Calculated properties

crystal & symmetry & system & theory & remark & result \\
\hline
the reaction SiClI* → SiI* + Cl* on Si-terminated CoSi2(111) & - & - & optB88-vdW//rev-vdW-DF2 & not checked against measurements & ΔE$_r$ (each adsorbed species calculated separately) 0.16 eV \\
interstitial N$_2$ molecule in amorphous In-Ga-Zn oxide (In:Ga:Zn = 10:1:1) & - & at a site beside a void where it rests at charge 0 as an N2 molecule, with N bonded to no metal, and N bonded to no metal, Fermi level at the conduction band minimum, against N2 gas & DD-PBE0 & a learned potential made the glass; not checked against measurements; without dispersion; one site in one model & defect formation energy E^f[X^q] for q = 0 1.48 eV \\
SeOBr⁻(g) → SeBr(g) + O⁻(g) & - & - & ωB97M-V//ωB97X-D3(BJ) & not checked against measurements; a ground state's spin is unsure & dissociation energy (T = 0 K) 4.54 eV \\
RuCp2 adsorbed on amorphous SiO2 with 4.1 Si-CH3 per nm² & - & coverage 0.69 per nm², intact & HSE06-D3//r2SCAN+rVV10 & not checked against measurements; one small patch, and a learned potential made the glass & adsorption energy, negative when adsorption is favourable -0.59 eV \\
tetragonal GeO$_2$ & - & diffusion of O-site F via O vacancies, path: the lowest for long-range travel, charge +1 & hybrid DFT (HSE06) & not checked against measurements & migration energy ΔE$_m$ 3.50 eV \\
amorphous InGaZnO4 of low density (5.24 g/cm³) & - & Zn atom (bonded to 3 O; to 4 O without the defect; 2.99 Å from the defect) at an O vacancy holding one H (charge -1; as H on metal; the missing O was bonded to 2 Ga and 1 Zn; nearest metals Ga at 1.7 Å, Ga at 1.8 Å, Zn at 3.1 Å, Zn at 3.3 Å and In at 3.4 Å) & HSE06 on r2SCAN geometries & such values missed their lab check; a learned potential made the glass; metals trap two of the electrons, and in HSE06 such forms are almost never as stable as charge +1 & ⁶⁷Zn C_Q 56.0 MHz \\
two-atom system of uncharged Be and Cd in free space & - & lowest electronic state found, the interaction energy over the bare nuclei's repulsion & scalar-relativistic r2SCAN & not checked against measurements & screening function χ at an internuclear separation of 0.4 Å 0.112; screening function χ at an internuclear separation of 0.45 Å 0.0922; screening function χ at an internuclear separation of 0.5 Å 0.0770; screening function χ at an internuclear separation of 0.6 Å 0.0554; screening function χ at an internuclear separation of 0.7 Å 0.0397; screening function χ at an internuclear separation of 0.8 Å 0.0277 \\
α-As2Te3 & C2/m & interstitial Mg & hybrid DFT (HSE06) & a lower state may be missing; the guest may have taken a host atom's site; spin-orbit coupling matters here, and is left out; this method missed its lab check & (+2/0) defect level above the top of the valence band 0.68 eV; (+2/0) defect level below the bottom of the conduction band 0.09 eV \\
one Ir atom on a free-standing 1H-WSe$_2$ sheet with a WSe3 vacancy complex cut from the top side, three Se neighbours of the missing W being absent & - & at the transition state for passing through & r2SCAN+rVV10 & - & energy penalty for distorting the sheet 1.97 eV \\
Si & Fd-3m, cubic & Si PKA, bonded to 4 Si, 144-atom cell at 0 K, kicked along [1 0.31 -0.38], 56° from pointing at a bonded neighbour, on a line that passes 0.2 Å from the Si atom 4.5 Å ahead, one trajectory after a recoil of 17.2 eV & RPBE on r2SCAN geometries & not checked against measurements & maximum potential energy along the trajectory relative to the perfect crystal 13.76 eV \\
dangling bond on a Ge atom back-bonded to three O atoms near the interface between nitrided GeO$_2$ and Ge(001) & - & 5.1 Å into the amorphous GeO2 from interface 1, total charge 0, reaction: Ge• + H2 → Ge-H + H & RPBE & one path at one site in one model; the end was held apart, and is no minimum; not checked against measurements & energy of the final state with respect to the neutral dangling bond plus free H$_2$ 1.56 eV \\
adsorbed Ti(CH$_3$)$_2$Cl$_2$ on the Al-terminated γ-TiAl(110) surface & - & - & rev-vdW-DF2 & - & net charge of the adsorbed species by Bader analysis -1.74 e; change in work function due to adsorption of one adsorbate per 1.37 nm² 0.02 eV; upper end of the adsorbate's harmonic vibrational spectrum 3005 cm⁻¹ \\
the gas-phase dissociation GaHBr2⁻ → GaHBr⁻ + Br & - & - & ωB97M-V//ωB97X-D3(BJ) & not checked against measurements & dissociation energy (T = 0 K) 2.96 eV \\
gas-phase dissociative electron attachment e⁻ + SeMe(SH) → Se(SH) + CH3⁻ & - & - & CCSD(T)//ωB97X-D3(BJ) & not checked against measurements & thermodynamic threshold (T = 0 K) 2.32 eV \\
monoclinic HfO2 & P21/c & Y on Hf's site, net spin 2 μB at charge +1 and 1 μB at charge 0 & HISS + one-dimensional multiphonon theory with HSE06 coupling & the same atoms are lower as another defect; the carrier changes its orbital on the way; the host also self-traps holes; from an extrapolated curve; such values missed their lab check badly, and real capture can be far faster & hole capture cross-section σ$_p$ at 300 K via direct multiphonon emission, defect charge q = 0 before capture 1.3e-15 cm² \\
Mo(110)-(2×1)-O (θ = 1/2, 3-fold hollow sites) & - & O atom (in C6H15O3Si; bonded to C and Si, and to Mo of the surface) of reacted Si(OEt)4 (split into C6H15O3Si (on Mo and O) and C2H5O (on Mo)), coverage 0.89 per nm² & PBEsol ΔSCF on r2SCAN+rVV10 geometries & its lab check passed, but had no case like this; other products may be lower & BE(O 1s) relative to the Fermi edge with single-line experimental calibration 532.79 eV \\
monoclinic (P21/c) HfO2 with Bi on 12.5% of the cation sites and compensating vacancies on 3.12% of the O sites & - & stress-free, one quasi-random Hf28Bi4O62 cell & DFT (PBEsol) & - & average low-frequency dielectric constant at constant strain 20.4; lowest principal static dielectric constant at constant strain 17.0; intermediate principal static κ at fixed strain 20.5; ε$_{max}$^S (static, largest principal value) 23.6 \\
Ti2N & P42/mnm & Co migration by the interstitial mechanism & DFT (r2SCAN) & not checked against measurements & energy barrier for migration parallel to [001] 0.41 eV; 3D migration barrier 2.34 eV; formation energy of the highest transition state for Co migration, referenced to bulk Co 3.43 eV \\
zinc blende GeSi & - & Si-site Cu, an ordered alloy, charge 0, spin 1/2, about Cs symmetry, nucleus: Si with 4 Ge at 2.39 to 2.41 Å, 6.04 Å from the atom with the most spin, mean of 2 alike & r2SCAN on HSE06 geometries & not the lowest state that a search found; not HSE06's ground state; probably depends on the cell's size; a mean over unlike nuclei or directions; sensitive to the k-mesh; rough, as it's sensitive to the k-mesh; the isotropic part lacks core polarization & isotropic ²⁹Si hyperfine parameter A$_{iso}$ -12.8 MHz; ²⁹Si anisotropic hyperfine parameter b (with A∥ = a + 2b) -3.17 MHz \\
gaseous Mo(CO)2(PF3)⁻ & - & doublet, anion of: dicarbonyl(trifluorophosphine)molybdenum & ωB97X-D3(BJ) & - & E$_{ZPE}$ 0.742 eV \\
free-standing TiO$_2$ in the rutile structure (P42/mnm, (001) slab, thickness = 12 cation layers) & - & bare & r2SCAN+rVV10 & not checked against measurements & mean d(M–O_2c) at the surface 1.86 Å; mean QTAIM charge of surface O with 2 nearest-neighbour cations -1.13 e \\
amorphous SiO2 between TaN(001) electrodes with 4.0 more O per nm² & - & mean line of the regular Si atoms 3 to 5.5 Å from the metal in the amorphous SiO2 in a stack & LAK ΔSCF on r2SCAN geometries & one small model of the interface; the oxide's binding energies are probably too high & Si 2p XPS peak position in binding energy (E$_F$ = 0, calibrated to one measured peak) 103.77 eV \\
gaseous TiCl2(NH3) & - & name: amminedichlorotitanium & CCSD(T)//ωB97X-D3(BJ) & not checked against measurements; a ground state's spin is unsure & electron affinity E(optimized neutral) − E(optimized anion) 0.50 eV; anion VDE 0.56 eV \\
gaseous GaMe(NHMe)⁻ & - & singlet, anion of: methyl(methylamido)gallium & ωB97X-D3(BJ) & - & stockholder (Hirshfeld) charge on Ga -0.18 e; Hirshfeld partial charge on the methyl (Me) ligand -0.40 e; Hirshfeld charge on the methylamido ligand -0.42 e \\